Compound	Symmetry	Case	Functional	Distance between S and its closest neighboring atom at the core [Å]	Löwdin atomic charge of S at the dislocation core [e]	Separation between the most favourable binding site and the centre of the dislocation core [Å]	Excess Voronoi volume of the lowest-energy site, evaluated in the undecorated dislocation core [%]
cubic Pt	Fm-3m	S_Pt at the 60° 1/2⟨110⟩ dislocation, 1/2⟨110⟩(111) slip system, dislocation line along ⟨110⟩, one defect every 8.3 Å along the dislocation	DFT-PBEsol	2.26	0.03	1.9	7.7